[HISS] In_Si near the a-SiO₂/a-InGaZnO₄ interface, 1.4 Å deep in the a-SiO₂ layer measured from interface 1, bonded to 4 O (remark: one site in one model; shallow levels aren't counted): stable charge state at the VBM of amorphous InGaZnO₄ = 1 e, stable charge state with the Fermi level at the conduction band minimum of a-InGaZnO₄ = -1 e